monoclinic Ir$_2$Mg$_3$Y$_4$ in P2/m
functional: r²SCAN
average net Bader charge per Y atom: 1.34 e
average net Bader charge per Mg atom: 0.12 e
average net Bader charge per Ir atom: -2.86 e

hexagonal CuKSe in P6$_3$/mmc
functional: r²SCAN
average net Bader charge per K atom: 0.78 e
average net Bader charge per Cu atom: 0.21 e
average net Bader charge per Se atom: -1.00 e